the gas-phase abstraction Nb((CH3)3CN)(N(CH3)2)3 + OH → Nb(CH3C(CH2)(CH3)N)(N(CH3)2)3 + H2O by PBE0-D3(BJ)//ωB97X-D3(BJ) (remark: the same calculation in ωB97M-V missed its lab check on transition metals' reaction enthalpies) => reaction enthalpy at 298 K -60.7 kJ/mol
SiH2(CH3)2(a) → SiH2CH3(a) + CH3(a) on the nickel (111) surface by optB88-vdW//rev-vdW-DF2 (remark: not checked against measurements) => reaction energy (each species adsorbed separately) -1.14 eV
clean m-HfO2(-111), S atom (in ClOS; bonded to O and Cl, and to O of the surface) of reacted SOCl2 (split into ClOS (on Hf and O) and Cl (on Hf)), adsorbate coverage of 0.76 per nm² by PBEsol ΔSCF on r2SCAN+rVV10 geometries (remark: its lab check passed, but had no case like this; other products may be lower; less sure, as electrons probably drifted into a level that the hole pulls down) => core-level S 2p3/2 binding energy (from the vacuum level of the adsorbate-free surface, calibrated to one measured line) 172.32 eV
AlH(CH3)2(ads) → AlH(CH3)(ads) + CH3(ads) on Al3Ta(110) (Al termination, I precoverage 5.7 nm⁻²), periodic surface cell of 1.4 square nanometres by r2SCAN+rVV10//rev-vdW-DF2 (remark: the same calculation in rev-vdW-DF2 missed its lab check on clean surfaces' barriers; the layer rearranges into a higher form than its reference, and a lower one may exist; only an estimate, as no saddle converged; it binds differently on the clean surface; further bonds break past the saddle; the top lies below the separated reactants or products) => energy of the transition state less that on the clean surface, both relative to the gas 0.07 eV